crystal	case	theory	remark	result
the gas-phase reaction BCl2I → BClI + Cl	-	CCSD(T)//PBE0-D3(BJ)	not checked against measurements	BDE at 298 K 479.9 kJ mol⁻¹
the gas-phase reaction SnCl2(NMe3) → SnCl2 + NMe3	-	PBE0-D3(BJ)	not checked against measurements	BDE at 298 K 109.3 kJ mol⁻¹; reaction entropy change at 298 K, 1 bar 163 J/(mol K)
the gas-phase reaction TaCl4(SMe) → TaCl4 + SMe	-	ωB97M-V//PBE0-D3(BJ)	not checked against measurements	BDE at 298 K 249.9 kJ mol⁻¹; Gibbs free energy of reaction at 298 K and 1 bar 198 kJ mol⁻¹; Gibbs free energy of reaction at 500 K and 1 bar 163 kJ mol⁻¹; Gibbs free energy of reaction at 700 K and 1 bar 128 kJ mol⁻¹
the gas-phase reaction Zr(NMe2)3(iPr-amd) → Zr(NMe2)3 + iPr-amd	iPr-amd: N,N'-diisopropylacetamidinato	ωB97M-V//PBE0-D3(BJ)	not checked against measurements	BDE at 298 K 461.6 kJ mol⁻¹; Gibbs free energy of reaction at 298 K and 1 bar 396 kJ mol⁻¹; Gibbs free energy of reaction at 500 K and 1 bar 350 kJ mol⁻¹; Gibbs free energy of reaction at 700 K and 1 bar 305 kJ mol⁻¹
gas-phase reaction Y(iPr)3 → Y(iPr)2 + iPr	-	r2SCAN-D4//PBE0-D3(BJ)	not checked against measurements	BDE at 298 K 224.9 kJ mol⁻¹
gas-phase reaction Se(SiMe3)Cl → SeCl + SiMe3	-	PBE0-D3(BJ)	-	BDE at 298 K 319.7 kJ mol⁻¹; reaction entropy change at 298 K, 1 bar 157 J/(mol K)
gas-phase reaction NiMe2(cod) → NiMe2 + cod	cod: 1,5-cyclooctadiene	CCSD(T)//PBE0-D3(BJ)	not checked against measurements; a ground state's spin is unsure; a large T1 diagnostic	BDE at 298 K 230.9 kJ mol⁻¹
gas-phase reaction Hf(NMe2)3(NEt2) → Hf(NMe2)3 + NEt2	-	CCSD(T)//PBE0-D3(BJ)	not checked against measurements	BDE at 298 K 398.6 kJ mol⁻¹
gas-phase reaction SnMe(NMe2)3 → Sn(NMe2)3 + Me	-	ωB97M(2)//PBE0-D3(BJ)	-	BDE at 298 K 269.5 kJ mol⁻¹
gas-phase reaction MoCl5(OEt) → MoCl5 + OEt	-	PBE0-D3(BJ)	not checked against measurements	BDE at 298 K 178.3 kJ mol⁻¹; reaction entropy change at 298 K, 1 bar 193 J/(mol K)
gas-phase reaction Li(acnac) → Li + acnac	acnac: 4-methylamino-3-penten-2-onato	ωB97M-V//PBE0-D3(BJ)	not checked against measurements	BDE at 298 K 437.8 kJ mol⁻¹; Gibbs free energy of reaction at 298 K and 1 bar 396 kJ mol⁻¹; Gibbs free energy of reaction at 500 K and 1 bar 368 kJ mol⁻¹; Gibbs free energy of reaction at 700 K and 1 bar 341 kJ mol⁻¹
gas-phase reaction Fe(iPrCp)2 → Fe(iPrCp) + iPrCp	-	ωB97M-V//PBE0-D3(BJ)	not checked against measurements; unsure, as CCSD(T) disagrees; a ground state's spin is unsure	BDE at 298 K 427.9 kJ mol⁻¹; Gibbs free energy of reaction at 298 K and 1 bar 349 kJ mol⁻¹; Gibbs free energy of reaction at 500 K and 1 bar 294 kJ mol⁻¹; Gibbs free energy of reaction at 700 K and 1 bar 239 kJ mol⁻¹
gas-phase reaction Ir(thd)(CO)2 → Ir(thd)(CO) + CO	thd: 2,2,6,6-tetramethyl-3,5-heptanedionato	CCSD(T)//PBE0-D3(BJ)	not checked against measurements	BDE at 298 K 284.4 kJ mol⁻¹
gas-phase reaction In(nPr)Cl2 → InCl2 + nPr	-	r2SCAN-D4//PBE0-D3(BJ)	not checked against measurements	BDE at 298 K 223.7 kJ mol⁻¹
the gas-phase reaction HfCl3(StBu) → HfCl3 + StBu	-	ωB97M(2)//PBE0-D3(BJ)	not checked against measurements	BDE at 298 K 381.7 kJ mol⁻¹
gas-phase reaction SiH2Me2 → SiH2Me + Me	-	ωB97M(2)//PBE0-D3(BJ)	-	BDE at 298 K 383.0 kJ mol⁻¹
gas-phase reaction NbF4(hmds) → NbF4 + hmds	hmds: bis(trimethylsilyl)amido	CCSD(T)//PBE0-D3(BJ)	not checked against measurements	BDE at 298 K 393.4 kJ mol⁻¹
the gas-phase reaction BMe2Ph → BMe2 + Ph	-	ωB97M-V//PBE0-D3(BJ)	not checked against measurements	BDE at 298 K 492.8 kJ mol⁻¹; Gibbs free energy of reaction at 298 K and 1 bar 437 kJ mol⁻¹; Gibbs free energy of reaction at 500 K and 1 bar 398 kJ mol⁻¹; Gibbs free energy of reaction at 700 K and 1 bar 358 kJ mol⁻¹
gas-phase reaction BH2(NMe2) → BH(NMe2) + H	-	r2SCAN-D4//PBE0-D3(BJ)	not checked against measurements	BDE at 298 K 422.8 kJ mol⁻¹
gas-phase reaction AlMeCl2(NHMe2) → AlMeCl2 + HNMe2	-	r2SCAN-D4//PBE0-D3(BJ)	this method missed its lab check	BDE at 298 K 155.5 kJ mol⁻¹
the gas-phase reaction AlMe2(OtBu) → AlMe2 + OtBu	-	PBE0-D3(BJ)	not checked against measurements	BDE at 298 K 466.2 kJ mol⁻¹; reaction entropy change at 298 K, 1 bar 173 J/(mol K)
gas-phase reaction ZnCl(iPr-amd) → ZnCl + iPr-amd	iPr-amd: N,N'-diisopropylacetamidinato	CCSD(T)//PBE0-D3(BJ)	not checked against measurements	BDE at 298 K 397.8 kJ mol⁻¹
gas-phase reaction BEt2 → BEt + Et	-	CCSD(T)//PBE0-D3(BJ)	not checked against measurements	BDE at 298 K 290.6 kJ mol⁻¹
gas-phase reaction La(acac)3 → La(acac)2 + acac	acac: acetylacetonato	r2SCAN-D4//PBE0-D3(BJ)	not checked against measurements	BDE at 298 K 455.1 kJ mol⁻¹